DFT results

PBEsol gives Ni on the Pd site in PdNbSi (Pnma) (25% Ni doping) a density of states within about 0.4 eV of the Fermi level of 0.581 states/eV per atom.
PBE gives Se substituting for N (next to 4 Ti and 2 Zr) in ZrTiN (Cmmm) (1 in 8) a density of states within about 0.4 eV of the Fermi level of 0.555 states/eV per atom.